First-principles data

1. gadolinium-doped Hf0.75Zr0.25O2 in the polar Pca2_1 phase, Gd on 12.5% of cation sites with compensating V_O on 3.12% of O sites, zero external stress, one special quasi-random Hf21Zr7Gd4O62 cell, domain-wall-free switching with interchange of the spacer and polar layers: r2SCAN+rVV10 (remark: not checked against measurements) switching barrier E_b 48.6 meV per formula unit, ΔE between final and initial polarization states, E_final − E_initial, with dopants kept on their original sites 45.7 meV per formula unit, spontaneous polarisation along c, taken as half the switched charge 41.7 μC/cm²
2. wurtzite Al0.75Sc0.25N co-doped with Si on 4.17% of cation sites and C on 4.17% of anion sites, σ = 0, Al34Sc12Si2C2N46 SQS (one configuration), homogeneous P reversal, wurtzite → h-BN-like → inverted wurtzite: PBEsol (remark: not checked against measurements) switching barrier E_b 113.2 meV per formula unit, ΔE between final and initial polarization states, E_final − E_initial, with dopants kept on their original sites 38.8 meV per formula unit, spontaneous polarisation along c, taken as half the switched charge 117.0 μC/cm²
3. cation-codoped polar orthorhombic ZrO2 containing Sr (6.25% of cation sites) and Ta (12.5% of cation sites), zero stress, single Zr26Ta4Sr2O64 SQS, homogeneous polarization switching via Pbcm, O ions crossing the cation planes: r2SCAN+rVV10 (remark: not checked against measurements) switching barrier E_b 133.3 meV per formula unit, ΔE between final and initial polarization states, E_final − E_initial, with dopants kept on their original sites 2.1 meV per formula unit, spontaneous polarisation along c, taken as half the switched charge 73.2 μC/cm²
4. wurtzite AlN doped with Si (6.25% of cation sites), charge-compensated by cation vacancies (2.08% of cation sites), film orientation (0001), biaxial strain +3%, one Al44Si3N48 SQS, switching path: uniform, via layered hexagonal: r2SCAN+rVV10 (remark: not checked against measurements) switching barrier E_b 206.4 meV per formula unit, ΔE between final and initial polarization states, E_final − E_initial, with dopants kept on their original sites -0.3 meV per formula unit, spontaneous polarisation along c, taken as half the switched charge 122.7 μC/cm²
5. wurtzite AlN co-doped with Mg (16.7% of cation sites) and Zr (16.7% of cation sites), (0001) film, ε_xx = ε_yy = -1%, single SQS cell (Al32Mg8Zr8N48), lowest unconstrained switching pathway found, 48 f.u. switched: r2SCAN (remark: not checked against measurements) switching barrier E_b 62.7 meV per formula unit
6. wurtzite AlN co-doped with Zn on 4.17% of cation sites and O on 4.17% of anion sites, σ = 0, Al46Zn2N46O2 SQS (one configuration), homogeneous P reversal, wurtzite → h-BN-like → inverted wurtzite: LDA (remark: not checked against measurements) switching barrier E_b 193.7 meV per formula unit, ΔE between final and initial polarization states, E_final − E_initial, with dopants kept on their original sites -0.7 meV per formula unit
7. erbium-doped ZrO2 in the polar Pca2_1 phase, Er on 6.25% of cation sites with compensating V_O on 1.56% of O sites, (001) thin film, in-plane biaxial strain 0%, one Zr30Er2O63 quasirandom supercell, homogeneous ferroelectric switching along the Pbcm path in which O²⁻ penetrates the cation planes: PBEsol (remark: not checked against measurements) switching barrier E_b 139.7 meV per formula unit, ΔE between final and initial polarization states, E_final − E_initial, with dopants kept on their original sites 2.2 meV per formula unit, spontaneous polarisation along c, taken as half the switched charge 66.4 μC/cm²
8. wurtzite AlN co-doped with Ca (25% of cation sites) and Sn (25% of cation sites), σ = 0, Al24Ca12Sn12N48 SQS (one configuration), homogeneous P reversal, wurtzite → h-BN-like → inverted wurtzite: PBEsol (remark: not checked against measurements) switching barrier E_b 175.0 meV per formula unit, ΔE between final and initial polarization states, E_final − E_initial, with dopants kept on their original sites -1.8 meV per formula unit, spontaneous polarisation along c, taken as half the switched charge 109.2 μC/cm²
9. wurtzite ZnO with Be on 25% of the cation sites, (0001) film at -2% biaxial strain, one quasi-random Zn36Be12O48 cell, uniform polarization reversal through the layered hexagonal structure: HSE06 on r2SCAN+rVV10 geometries (remark: not checked against measurements) switching barrier E_b 264.1 meV per formula unit
10. gallium-doped ZrO2 in the polar Pca2_1 phase, Ga on 6.25% of cation sites with compensating V_O on 1.56% of O sites, (001) thin film, in-plane biaxial strain +1%, one Zr30Ga2O63 quasirandom supercell, homogeneous ferroelectric switching along the Pbcm path in which O²⁻ penetrates the cation planes: HSE06 on r2SCAN+rVV10 geometries (remark: not checked against measurements) switching barrier E_b 175.9 meV per formula unit
11. polar orthorhombic (Pca21) Hf0.25Zr0.75O2 with Sr on 3.12% of the cation sites and compensating vacancies on 1.56% of the O sites, stress-free, one quasi-random Zr24Hf7SrO63 cell, lowest unconstrained path found for polarization reversal in 32 formula units: LDA (remark: not checked against measurements) switching barrier E_b 29.4 meV per formula unit
12. polar orthorhombic ZrO2 (space group Pca2_1) with 3.12% of the cations replaced by Al and 1.56% of the anions replaced by Cl, zero external stress, one special quasi-random Zr31AlO63Cl cell, domain-wall-free switching with interchange of the spacer and polar layers: LDA (remark: not checked against measurements) switching barrier E_b 36.2 meV per formula unit, ΔE between final and initial polarization states, E_final − E_initial, with dopants kept on their original sites 23.6 meV per formula unit, spontaneous polarisation along c, taken as half the switched charge 50.2 μC/cm²